- AcNaO8Te2 [I-4]: r²SCAN formation energy per atom -1.8 eV/atom
- intermetallic NiZnSn [F-43m]: r²SCAN ε2^inter(0.5 eV) 21, ε2^inter(0.75 eV) 27, ε2^inter(1 eV) 9.6, ε2^inter(1.25 eV) 4.9, ε2^inter(1.5 eV) 3.9, ε2^inter(2 eV) 9.0
- intermetallic Ti2CrPd [P4/mmm]: r²SCAN absolute value of eQV_zz/h at the chromium nucleus 13.9 MHz, highest NQR transition frequency for Cr 6.96 MHz, electric field gradient (EFG) Vzz at palladium nuclei -7.87 ×10²¹ V/m², EFG asymmetry parameter η at the Pd site 0.00, absolute value of eQV_zz/h at the palladium nucleus 126 MHz, highest NQR transition frequency for Pd 37.7 MHz
- intermetallic ScNiIn5 [P4/mmm]: r²SCAN 11 component of the elastic stiffness tensor in Voigt notation 128 GPa, 12 component of the elastic stiffness tensor in Voigt notation 38.0 GPa, 13 component of the elastic stiffness tensor in Voigt notation 55.4 GPa, 33 component of the elastic stiffness tensor in Voigt notation 117 GPa, 44 component of the elastic stiffness tensor in Voigt notation 13.8 GPa, 66 component of the elastic stiffness tensor in Voigt notation 35.9 GPa
- SrCo2Si (strontium cobalt silicide) [R-3m]: r²SCAN + SOC μ_orb of Co (spins ∥ c) 0.050 Bohr magnetons, orbital moment per Co atom (M ∥ a) 0.062 Bohr magnetons
- NaPS4Sr [P2_1/m]: HSE theoretical smallest direct gap 3.49 eV, theoretical Eg (with SOC) 3.45 eV
- KCe2CuS4 (potassium cerium copper sulfide) [Cmcm]: r²SCAN theoretical bandgap 0.3 eV
- Co2VS3 (cobalt vanadium sulfide) [P2_1/m]: r²SCAN+rVV10 mh* (∥ b) 0.61 m₀, m* of holes at 25° from the normal to (100) 3.9 m₀, hole mass 7° off [10−1] 11 m₀
- At6Fr2RbSc [Fm-3m]: r²SCAN+rVV10 average volume per atom 52 A^3/atom
- vanadium pentoxide (V2O5) [Pnma]: r²SCAN+rVV10 electron effective mass m* 3.60 m₀
- Sc2VRu5Si2 (scandium vanadium ruthenium silicide) [P4/mbm]: r²SCAN per-atom electron population of the occupied Si(3p) states 2.7, occupied Si 3p band centre relative to EF -4.29 eV
- Na2AgPaBr8 (sodium silver protactinium bromide) [P2/m]: r²SCAN+rVV10 average volume per atom 32 A^3/atom
- NiPdVSe4 (nickel palladium vanadium selenide) [Imma]: r²SCAN magnetic polarization J 0.14 T, DOS spin polarization at EF 30 %
- Nb2CuAs (niobium copper arsenide) [P2_1/m]: r²SCAN spectral reflectance R(λ) at 450 nm 50 %, spectral reflectance R(λ) at 550 nm 51 %, spectral reflectance R(λ) at 633 nm 53 %, spectral reflectance R(λ) at 650 nm 54 %
- intermetallic Ca2Zn3InAl4 [P-4m2]: r²SCAN spectral reflectance R(λ) at 450 nm 60 %, spectral reflectance R(λ) at 550 nm 58 %, spectral reflectance R(λ) at 633 nm 56 %, spectral reflectance R(λ) at 650 nm 55 %
- intermetallic V3Ir5 [Cmmm]: r²SCAN 11 component of the elastic stiffness tensor in Voigt notation 500 GPa, 12 component of the elastic stiffness tensor in Voigt notation 221 GPa, 13 component of the elastic stiffness tensor in Voigt notation 221 GPa, 22 component of the elastic stiffness tensor in Voigt notation 464 GPa, 23 component of the elastic stiffness tensor in Voigt notation 244 GPa, 33 component of the elastic stiffness tensor in Voigt notation 462 GPa
- Tl3AuO6 (thallium gold oxide) [P-1]: HSE theoretical bandgap 0.5 eV
- Ag3ScF7 (silver scandium fluoride) [Cm]: r²SCAN electric field gradient (EFG) Vzz at scandium nuclei 1.25 ×10²¹ V/m², EFG asymmetry parameter η at the Sc site 0.60, absolute value of eQV_zz/h at the scandium nucleus 6.62 MHz, highest NQR transition frequency for Sc 1.37 MHz
- Rb3PbMg2F9 [P-3m1]: r²SCAN electron effective mass mn* (density of states) 9.5 m₀, effective density of states for electrons at T = 300 K 7.4e+20 cm⁻³, energy offset of the second conduction band from the first 0.28 eV, effective mass of holes 5.4 m₀, mh* (DOS) 10 m₀, effective valence band density of states (300 K) 8e+20 cm⁻³
- intermetallic YPt4Ga6 [P-6m2]: r²SCAN maximum ρλ over the transport axes 17.3 ×10⁻¹⁶ Ω m²
- CsFeBr4 (cesium iron bromide) [Pnma]: r²SCAN+U+rVV10 dE_g/dP -62.2 meV/GPa, theoretical volume deformation potential of the band gap aV 0.72 eV, theoretical dE_g^dir/d ln V 0.96 eV, normalized volume derivative of the magnetic moment, (V/M)(dM/dV) 0.05, bulk modulus 11.6 GPa
- C30H22Cl6N6Pd [P-1]: r²SCAN+rVV10 ⟨q_Bader⟩(Pd) 0.85 e, ⟨q_Bader⟩(C) 0.20 e, ⟨q_Bader⟩(N) -1.26 e, ⟨q_Bader⟩(H) 0.09 e, ⟨q_Bader⟩(Cl) -0.19 e
- C24H44Cu2O10 [P-1]: r²SCAN+rVV10 per-atom electron population of the occupied Cu(3d) states 9.3, occupied Cu 3d band center relative to the valence band maximum -1.98 eV, per-atom electron population of the occupied H(1s) states 0.6, occupied H 1s band center relative to the valence band maximum -4.74 eV, per-atom electron population of the occupied C(2p) states 2.8, occupied C 2p band center relative to the valence band maximum -4.91 eV
- intermetallic GdEr4Al15 [R-3m]: r²SCAN max. spin moment in a sphere (excl. Er-4f moments) 7.13 Bohr magnetons